DFT results

La3TiPd12 (space group P4/mmm), Hf on the La site (site 1 of 2), 1 out of 6; r2SCAN; length of lattice vector a: 4.109 Å; unit-cell parameter c: 16.31 Å; average nearest-neighbor distance at the 12-coordinate dopant site: 2.855 Å; ΔV/V (per-atom volumes): -2.041 %
Sn3Ge6Si (space group Cm), Pb substituting for Sn (site 1 of 3), 1 in 9; LDA (remark: doubtful: it includes the strain energy of another functional's geometry); substitutional energy: 0.46 eV
Sr2Pt3ZnGe4 (space group C222), In on the Ge site (site 3 of 3), 1 out of 12; PBEsol; N(E) within ~0.4 eV of E_F: 0.416 states/eV per atom
CaY2Te3 (space group P-3m1), (11-20) slab, t_film = 4.4 Å; r2SCAN; electron affinity (EA): 2.86 eV